Calculated properties

r2SCAN predicts that O on N's site next to O on N's site in wurtzite AlN [P63mc] (charge -2, C1 symmetry) has a length of the shortest O–Al bond at the defect center of 1.722 angstrom, an average O–Al bond length (2 bonds) for the defect O atom farther from its nearest Al of 1.767 angstrom and a total spin magnetic moment of 0 μB.